When the (110) surface of YScPd2 in P4/mmm (4.7 Å film) is calculated with r2SCAN, the E_surf is 1.09 J/m².

We ran HISS on the (10-10) surface of Fe2Co2PtNi in P-3m1 (14.0 Å film) (remark: doubtful: it includes the strain energy of another functional's geometry) and found that its E_surf is 2.03 J/m².

When a (11-20) slab of AsGa3InSb3 in No. 160 (8.6 Å thick layer) is calculated with PBEsol, the E_surf is 0.45 J/m².

When a (11-20) slab of Br6GeTlY in No. 149 (10.8 Å thick layer) is calculated with HSE06, the E_surf is 0.15 J/m².

When a (100) slab of AsIn2P in No. 31 (8.5 Å thick layer) is calculated with MACE-MPA-0+D3(BJ) (machine-learned potential), the E_surf is 0.69 J/m².

When the (10-10) surface of In2S in P31m (5.7 Å film) is calculated with PBEsol, the E_surf is 0.34 J/m².

We ran r2SCAN+SOC on a (110) slab of BaPdSn in No. 198 (10.0 Å thick layer) (remark: doubtful: it includes the strain energy of another functional's geometry) and found that its E_surf is 0.71 J/m².

We ran PBEsol on a (10-10) slab of Ag3Cu in No. 166 (8.1 Å thick layer) and found that its E_surf is 1.18 J/m².

We ran PBEsol+SOC on a (10-10) slab of CeLi3Sb2 in No. 164 (3.9 Å thick layer) and found that its E_surf is 0.97 J/m².

We ran HSE06 on a (100) slab of AgAlSe4Zn2 in No. 121 (14.4 Å thick layer) and found that its E_surf is 0.58 J/m².

When a (100) slab of Br2CuLi4N in No. 71 (5.5 Å thick layer) is calculated with HISS+SOC (remark: doubtful: it includes the strain energy of another functional's geometry), the E_surf is 0.81 J/m².

We ran SevenNet-l3i5 (machine-learned potential) on a (110) slab of monoclinic LaNbO4 (14.6 Å thick layer) (remark: doubtful) and found that its E_surf is 0.79 J/m².

When a (110) slab of Cr2RuV3 in No. 123 (4.1 Å thick layer) is calculated with HSE06 (remark: doubtful: it includes the strain energy of another functional's geometry), the E_surf is 3.40 J/m².

We ran MACE-MPA-0 (machine-learned potential) on a (11-20) slab of BiC3Ti4 in No. 166 (4.7 Å thick layer) and found that its E_surf is 2.30 J/m².

We ran HSE06 on a (100) slab of Ge2ScY2 in No. 127 (10.9 Å thick layer) (remark: doubtful: it includes the strain energy of another functional's geometry) and found that its E_surf is 1.55 J/m².

When a (110) slab of RhSn4 in No. 68 (5.5 Å thick layer) is calculated with MS-PBEl (remark: doubtful: it includes the strain energy of another functional's geometry), the E_surf is 0.55 J/m².